DFT results

compound, symmetry, case, method, remark, result
Cl at the (10-13)[1-210] symmetric tilt grain boundary of hcp Ru, -, one impurity atom per 0.67 nm², RPBE, only its sign in r2SCAN was checked against measurements, Rice-Wang change in the work of separation per solute atom (negative if embrittling) (solute left where the cleavage finds it) -4.33 eV
alpha-SnO, P4/nmm, magnesium interstitial, r2SCAN+rVV10, a lower state may be missing, "unpaired electrons (charge +2) 0.0; unpaired electrons (charge +1) 1; local moment on the Mg atom (charge +1, in its PAW sphere) 0.01 μB"
amorphous In-Zn mixed oxide with a molar In-to-Zn ratio of 1:1, -, "O atom (bonded to 4 In; 2.64 Å from the defect) at an O vacancy holding two H (charge 0; as two H on metals; the missing O was bonded to 3 In and 1 Zn; nearest metals Zn at 1.9 Å, In at 2.1 Å, In at 2.2 Å, In at 2.7 Å and Zn at 3.2 Å)", HSE06 on r2SCAN geometries, "such values missed their lab check; a learned potential made the glass; the sign means little, as η is near 1", quadrupole coupling C_Q of ¹⁷O -1.53 MHz
amorphous SiO2 with 4.1 OH/nm², -, "WF6 adsorbed on a full inhibitor layer of acetic acid (bound by AcOH + OH* → C2H3O2* + H2O; 3.4 per nm²), 1.45 nm² supercell, gas pressure 10 Pa", transition-state theory on r2SCAN+rVV10, not checked against measurements; one patch of a glass that a learned potential made; the slab has a lower form; with estimated vibrations, "log10 of the equilibrium fractional coverage by the intact molecule, ignoring reactions (400 °C) -9.1"
CH3O adsorbed on Ir(111) with an Cl precoverage of 7.8 nm⁻², -, surface cell area 1.03 nm², RPBE//rev-vdW-DF2, "the same calculation in rev-vdW-DF2 missed its lab check on clean surfaces; the layer rearranges into a higher form than its reference, and a lower one may exist; the search may have missed a lower arrangement of the layer", "formation energy (against CH4(g), H2O(g) and H2(g)) 2.79 eV; change in adsorption energy from the clean surface (positive if weaker) 0.80 eV"
the reaction AlCpCl2* → AlCpCl* + Cl* on Al/Sc-terminated Al3Sc(111), -, -, rev-vdW-DF2, this method missed its lab check, activation barrier from the adsorbed reactant 0.13 eV; energy of the transition state relative to the gas-phase reactant -1.81 eV
Si-doped polar orthorhombic (Pca2_1) ZrO2 with Si on 3.12% of the cation sites and uncompensated vacancies on 1.56% of the O sites, -, "fully relaxed, one Zr31SiO63 special quasirandom structure (SQS), single-domain, x_1 along the long axis and x_3 along P, with P referenced to fluorite", hybrid DFT (HSE06), not checked against measurements, piezoelectric constant e33 -1.53 C/m²; piezoelectric constant e31 -1.79 C/m²; piezoelectric constant e32 -1.50 C/m²; piezoelectric constant e15 -0.33 C/m²; piezoelectric constant e24 0.90 C/m²
MoP, P-6m2, "unsupported nanowire of diameter 0.48 nm with its axis along [0001], made, 4 atoms per unit cell, composition Mo2P2", RPBE on rescaled r2SCAN geometries, this method missed its lab check on elements' work functions; partly reconstructed from the ideal cut; counted from a Fermi level inside its gap, work function 3.70 eV
gas-phase dissociative ionization e⁻ + GaH3(OMe2) → GaH3⁺ (as loosely held pieces) + Me2O + 2 e⁻, -, -, ωB97M-V//ωB97X-D3(BJ), not checked against measurements, thermochemical threshold energy at 0 K 10.88 eV
gaseous Pd(CO)4, -, name: tetracarbonylpalladium, ωB97M-V//ωB97X-D3(BJ), -, change in the cation's energy on relaxing from the neutral's geometry -0.97 eV
a-InGaZnO4 cooled at a rate of 3 × 10¹² K/s, -, "Ga atom (bonded to 4 O at 1.83 to 1.89 Å), defect-free, melt-quenched sample 8", r2SCAN with semicore states, such values missed their lab check; a learned potential made the glass, quadrupole coupling C_Q of ⁷¹Ga -21.2 MHz
"hole-induced peroxide defect (self-trapped holes, net charge +2) in amorphous In-Ga-Zn oxide of atomic ratio In:Ga:Zn = 2:1:3", -, "residing within a few Å of oxygen at the upper edge of the valence band, initially 1.88, 1.91, 1.93 and 1.99 Å from its bonded zinc atoms", HSE06 (relaxed in HSE06), "a learned potential made the glass; not checked against measurements, and a related check on crystals missed; one site in one model", effective correlation energy U -0.49 eV
an O vacancy near the interface of monoclinic HfO2(001) on amorphous SiO2, -, "6.0 Å into the amorphous SiO2 from interface 1, total charge 0, reaction: Si-Si + H2O → Si-OH + H-Si", HISS, one path at one site in one model; may include a change elsewhere in the stack; not checked against measurements, energy of the initial state relative to the neutral site alone and H2O in the gas -0.08 eV; energy of the transition state relative to the neutral site alone and H2O in the gas 1.99 eV; energy of the final state relative to the neutral site alone and H2O in the gas -0.71 eV
the reaction 2 MoOCl4(g) + 3/2 Si2H6(g) → Mo(s) + MoO2Cl2(g) + 3 SiCl2(g) + 9/2 H2(g), -, -, ωB97M(2) with measured sublimation enthalpies, the same calculation in ωB97M-V missed its lab check, reaction enthalpy at 298 K -1.01 eV
H-terminated Si(110) except at the reaction site, -, "reaction GeH4(g) → GeH3* + H* (dissociative adsorption) at two bonded surface atoms (bare Ge and bare Ge), 1.25 nm² surface cell", r2SCAN+rVV10, this method missed its lab check on barriers, activation barrier (from the adsorbed state) 0.76 eV; transition-state energy (relative to the separated reactants) 0.42 eV; reverse barrier 2.29 eV; overall barrier (largest rise from any state to a later one) 0.76 eV
an extra In atom in amorphous InGaZnO4, -, Fermi level at mid-gap, DD-PBE0 on r2SCAN geometries, not checked against measurements; a learned potential made the glass, most stable charge state 3 e
clean (100) surface of TiN, -, "reaction [C2H3O2]* + MoOF4 → F* + [C2H3O2]MoOF3* at a full inhibitor layer of acetic acid (bound by AcOH → C2H3O2* + ½ H2; 5.6 per nm²), 1.78 nm² supercell, gas pressure 10 Pa", transition-state theory on rev-vdW-DF2//r2SCAN+rVV10, not checked against measurements; each molecule is taken to wait as the bound ion; with estimated vibrations, log10 of the reverse rate constant in s⁻¹ (400 °C) 8.9
amorphous HfO2 on amorphous Al2O3, -, Al atom (bonded to 3 O at 1.78 to 1.83 Å and 1 Hf at 3.04 Å; 1.6 Å from the defect's centre; 0.2 Å into the amorphous HfO2 from the interface) at an O vacancy (charge 0; 1.7 Å into the amorphous HfO2 from the interface) in a stack, r2SCAN ΔSCF on HSE06 geometries, atoms' shifts narrowly missed their lab check; one small model of the interface; the frozen core made Al's shifts 12% off in test molecules, core-level Al 2p binding-energy shift (relative to the same atom without the defect) -1.36 eV
a-Si3N4 surface bearing 4.3 NH2 groups and 4.3 NH groups per nm², -, "tricarbonyl(cycloheptatriene)molybdenum adsorbed on a full inhibitor layer of butanal (bound by butanal → C4H8O*; 0.9 per nm²), 1.16 nm² supercell", r2SCAN+rVV10, one patch of a glass that a learned potential made; the slab has a lower form, shortest distance from the molecule's H to the surface's N 2.44 Å; height of the precursor's Mo above the undisturbed layer's top heavy atom -1.2 Å; net Bader charge of the adsorbed molecule -0.03 e
Ruddlesden-Popper phase Ba4Zr3O10, -, "fully relaxed, space group I4/mmm, axes of the ideal Ruddlesden-Popper cell with a ≤ b", PBEsol on r2SCAN+rVV10 geometries, not checked against measurements, mean Born effective charge of Ba along a 2.65 e; mean Born effective charge of Ba along b 2.65 e; mean Born effective charge of Ba along c 2.88 e; mean Born effective charge of Zr along a 6.02 e; mean Born effective charge of Zr along b 6.02 e; mean Born effective charge of Zr along c 5.70 e
Rh, Fm-3m, "free-standing 1.76 nm thick (111) film, 8 atomic layers, with 8 O atoms/nm² adsorbed in an ordered layer on the top face", DFT (r2SCAN), "magnetic here, unlike the bulk, perhaps spuriously", height of O above the film's highest atom 1.16 Å; shortest distance from adsorbed O to Rh 1.96 Å
surface reaction CH2CHC(O)CHCCHC* + O* ⟶ CHCHC(O)CHCCHC* + OH* on the Ni(111) slab, -, -, optB88-vdW//rev-vdW-DF2, not checked against measurements, reaction energy (each species adsorbed separately) 0.36 eV
an isolated pair of neutral Be and Hg atoms, -, "lowest electronic state found, spin-unrestricted", scalar-relativistic r2SCAN, -, expectation value of S² (1 Å apart) 2.01; expectation value of S² (1.1 Å apart) 2.01; expectation value of S² (1.2 Å apart) 2.01; expectation value of S² (1.3 Å apart) 2.01; expectation value of S² (1.4 Å apart) 2.01; expectation value of S² (1.5 Å apart) 2.01
"bare Si(100), with buckled dimers (p(2×2))", -, "band of the antisymmetric C-H stretch of CH3 bonded to N (the higher in wavenumber of 2 such; 2 modes per cell) at the reacting site after the step SiMe3(NMe2) → SiMe3* + NMe2*, 1.2 nm² cell", DFT (PBEsol), the product may have lower forms, harmonic wavenumber (intensity-weighted mean) 2991 cm-1
Cu(111): BH2OC(CF3)(CHC(CF3)(O))* -> BHOC(CF3)(CHC(CF3)(O))* + H*, -, -, harmonic transition-state theory on RPBE//rev-vdW-DF2, "the reactant is unbound in this method, so this means little", log10 of the forward rate constant in s⁻¹ (200 °C) 9.8; log10 of the forward rate constant in s⁻¹ (300 °C) 10.5; log10 of the forward rate constant in s⁻¹ (400 °C) 10.9
gas-phase negative ion formation via e⁻ + AlBr2 → AlBr + Br⁻, -, -, r2SCAN-D4//ωB97X-D3(BJ), not checked against measurements, thermochemical threshold energy at 0 K -0.61 eV
amorphous indium gallium zinc oxide with an atomic ratio of In:Ga:Zn = 5:1:6, -, "O atom (neighbours Zn at 1.95 Å (which has 4 O), Zn at 2.03 Å (4 O), Zn at 2.08 Å (3 O), In at 2.21 Å (5 O); 2.55 Å from the defect) at interstitial H (charge -1; as H on metal; nearest metals Zn at 1.7 Å, Zn at 1.8 Å, Zn at 2.7 Å, Zn at 3.1 Å and Zn at 3.2 Å)", DFT (r2SCAN), such values missed their lab check; a learned potential made the glass; usually not the lowest form at this charge, quadrupole coupling C_Q of ¹⁷O -2.20 MHz; field-gradient asymmetry η 0.28
gas-phase reaction MoOF4 + CH3OH → MoO(CH3O)F3 + HF, -, -, CCSD(T)//ωB97X-D3(BJ), "the same calculation in ωB97M-V missed its lab check on activation energies; its basis overbinds saddles with such heavy atoms, so the barrier is probably too low", "activation enthalpy at 298 K (from separated reactants, singlet path) -3.8 kJ/mol"
amorphous In-Ga oxide (In:Ga = 1:5), -, "O atom (bonded to 2 In and 2 Ga; 2.50 Å from the defect) at an O vacancy holding one H (charge +1; as H on metal; the missing O was bonded to 1 In and 3 Ga; nearest metals Ga at 2.0 Å, In at 2.3 Å, Ga at 2.4 Å, Ga at 2.9 Å and In at 3.6 Å)", DFT (r2SCAN), "not checked against measurements; a learned potential made the glass; without the cell's charged background, about 0.2 eV higher per unit of positive charge; with the core hole its sign may differ", initial-state O 1s binding-energy shift (relative to its element's mean in the defect-free film) 0.59 eV; initial-state O 1s binding-energy shift (relative to the same atom without the defect) 0.18 eV
C, Fd-3m, "substitutional titanium dopant, uncharged defects, concentration 1×10^20 cm^-3", HSE06 (partly with r2SCAN force constants) + T-matrix and Boltzmann transport, "the same calculation in r2SCAN missed its lab check; from a small supercell, whose images affect the defect strongly", mean phonon-defect scattering rate from the mass change alone (4 THz) 0.43 ns⁻¹; mean phonon-defect scattering rate from the mass change alone (6 THz) 2.9 ns⁻¹; mean phonon-defect scattering rate from the mass change alone (8 THz) 15 ns⁻¹; mean phonon-defect scattering rate from the mass change alone (12 THz) 290 ns⁻¹; mean phonon-defect scattering rate from the mass change alone (16 THz) 110 ns⁻¹; mean phonon-defect scattering rate from the mass change alone (24 THz) 72 ns⁻¹
"breaking of the Ga-N bond in a cluster model of GaN, Ga(OH)2(H2O)-NHGa(OH)2(H2O), on reaction with H2PO4⁻ in the aqueous phase", -, "extra explicit waters: 3, etchant: 1 M, path: new group binds to the metal first", r2SCAN-D4/SMD//B3LYP-D4, "this method missed its lab check; includes the metal's uptake of water; the metal may hold too few waters; forms with a further bridge, which can be much lower, were left out", "Gibbs energy of the reactant complex relative to the separated reactants (25 °C) -26.8 kJ/mol; Gibbs energy of the first transition state relative to the separated reactants (Ga-O forms, 25 °C) 0.6 kJ/mol; Gibbs energy of the intermediate relative to the separated reactants (with the bond whole and a new group other than water on the metal, 25 °C) -47.9 kJ/mol; Gibbs energy of the second transition state relative to the separated reactants (Ga-N breaks, 25 °C) 6.9 kJ/mol; Gibbs energy of the product complex relative to the separated reactants (25 °C) -48.5 kJ/mol"
gas-phase reaction AlBrCl2 → AlBrCl + Cl, -, -, CCSD(T)//PBE0-D3(BJ), not checked against measurements, reaction enthalpy at 298 K 476.3 kJ/mol